crystal  space group  case  theory  remark  E_form [eV]
K₂Hg₂AsSb  P3m1, trigonal  As(Sb)⁰, 24-atom cell, μ_i = μ_i(pure element)  mBEEF  doubtful: it includes the strain energy of another functional's geometry  -0.11
Mg₁₄MnBi  P6̄m2, hexagonal  Mnᵢ⁰, 32-atom cell, μ_i = μ_i(pure element)  GAM  doubtful: it includes the strain energy of another functional's geometry  2.96
SrMg₆Sn₂  P4/mmm, tetragonal  V(Sr)⁰, 36-atom cell, μ_i = μ_i(pure element)  PET-OMat-S (machine-learned potential)  -  2.47
YRh₂Zn₃  P6/mmm, hexagonal  V(Y)⁰, 36-atom cell, μ_i = μ_i(pure element)  r2SCAN+rVV10+SOC  doubtful: it includes the strain energy of another functional's geometry  4.31
La₄NiGa₃  Pmm2, orthorhombic  V(La)⁰ (17-fold site), 32-atom cell, μ_i = μ_i(pure element)  HSE06  doubtful: it includes the strain energy of another functional's geometry  2.71
IrRhPd  P-3m1  neutral Ir-on-Pd antisite, 54-atom cell, from the pure elements  r2SCAN+rVV10  -  0.40
BaRhAl₆  P4/mmm, tetragonal  Rhᵢ⁰, 32-atom cell, μ_i = μ_i(pure element)  PET-OMAD-S (machine-learned potential)  -  -1.98
La₂MnPt₃As₄  P4̄m2, tetragonal  Pt(As)⁰ (site 3 of 3), 30-atom cell, μ_i = μ_i(pure element)  SevenNet-0 (machine-learned potential)  not the ground state  0.50
Ca8As5S  I-4  neutral Ca vacancy (site 1 of 2), 28-atom cell, from the pure elements  r2SCAN  doubtful: a reported test of magnetic order or of stability may not show what is said of it  3.03
K₃Ta₂PbO₉  P3̄m1, trigonal  V(O)⁰ (next to 1 Pb and 1 Ta), 30-atom cell, μ_i = μ_i(pure element)  HSE06  doubtful: it includes the strain energy of another functional's geometry  -1.84
Ga2TeS  -  neutral S-on-Te antisite in a sheet, 32-atom cell, from the pure elements  SevenNet-0 (machine-learned potential)  -  -0.49
Al6PAsSb4  P1  neutral Sb-on-As antisite, 48-atom cell, from the pure elements  PBEsol  -  0.63
Fe₄Pt₅  I4/mmm, tetragonal  V(Pt)⁰ (next to 6 Fe and 6 Pt), in the platinum-rich limit, using a cell of 27 atoms  MACE-MPA-0 (machine-learned potential)  -  1.71
MgCr3Fe2O8  R3m  neutral Fe vacancy (6-fold site), 28-atom cell, from the pure elements  PBEsol  -  0.25
Sr₄PdZn₃  Pmm2, orthorhombic  V(Zn)⁰ (site 1 of 3), 32-atom cell, μ_i = μ_i(pure element)  vdW-DF-C09  doubtful: it includes the strain energy of another functional's geometry  0.94
BaLaNO  Pca21  neutral La vacancy, 32-atom cell, from the pure elements  r2SCAN+D4  doubtful: it includes the strain energy of another functional's geometry  8.48